{"compound": "BiAgOTe (100) surface", "space_group": "P4/nmm, no. 129", "system": "6.1 Å thick film", "method": "DFT-PBE", "remark": "doubtful", "work function [eV]": 3.71}
{"compound": "Ba3Si4", "space_group": "P42/mnm", "system": "La substituting for Ba (site 2 of 3), 1 in 12", "method": "DFT-r2SCAN", "lattice constant a [Å]": 8.549, "lattice constant c [Å]": 11.65, "mean distance from the doped site to its 8 nearest neighbours [Å]": 3.260, "change in volume per atom [%]": -2.858}
{"compound": "Al₃GaAs₂Sb₂", "space_group": "Pm, no. 6", "method": "DFT-PBEsol", "hole mass (harmonic mean over directions) [m_e]": 0.145, "shear modulus (Hill average) [GPa]": 33.82, "Young's modulus (Hill average) [GPa]": 85.61, "Poisson's ratio (Hill average)": 0.266, "Vickers hardness (empirical estimate) [GPa]": 5.107, "longitudinal speed of sound in a polycrystal [km/s]": 4.929}
{"compound": "magnesium tin sulfide (Mg₂SnS₃)", "space_group": "Immm, no. 71", "system": "(010) face, 5.5 Å thick film", "method": "DFT-PBEsol", "electron affinity [eV]": 2.87}
{"compound": "AlBN₂", "system": "two-dimensional (2D) nanosheet", "method": "rSCAN", "remark": "doubtful: it includes the strain energy of another functional's geometry", "energy of mixing from BN and AlN as such sheets [meV/atom]": 304.9}
{"compound": "ordered Sc₀.₅In₀.₅N (110) surface", "space_group": "P4/mmm, no. 123", "system": "6.9 Å thick film", "method": "MACE-MPA-0 (machine-learned potential)", "surface energy [J/m2]": 1.01}
{"compound": "hafnium titanium zirconium oxide (HfTiZr₂O₈)", "space_group": "P-1, no. 2", "method": "DFT-PBE", "volume [Å³/atom]": 12.3}
{"compound": "lanthanum yttrium ruthenium boride (LaYRu₆B₄)", "space_group": "P6/mmm, no. 191", "method": "MACE-MPA-0 (machine-learned potential)", "formation energy [eV/atom]": -0.43}